{"compound": "zinc-blende SiC (3C, F-43m) with 6.25% Ge substitution on the C sublattice (3.0×10²¹ dopants/cm³)", "system": "neutral dopants in a periodic supercell, undoped r2SCAN lattice parameters, without SOC", "method": "LAK on r2SCAN geometries", "remark": "not checked against measurements", "mean energy of the Ge p level in the valence band (above the valence band edge) [eV]": -0.67, "bottom of the Ge p level in the valence band (above the valence band edge) [eV]": -1.03, "top of the Ge p level in the valence band (above the valence band edge) [eV]": -0.27, "filling of the Ge p level in the valence band [%]": 100, "share on Ge of the Ge p level in the valence band [%]": 30}